- Cu_Pt in free-standing monolayer 1T-PtSe$_{2}$: r²SCAN+rVV10 (remark: such values missed their lab check) transition level above valence band (+1/0) -0.09 eV, transition level below conduction band (+1/0) 1.66 eV, transition level relative to the vacuum level (+1/0) -6.04 eV, transition level above valence band (0/-1) 0.94 eV, transition level below conduction band (0/-1) 0.63 eV, transition level relative to the vacuum level (0/-1) -5.01 eV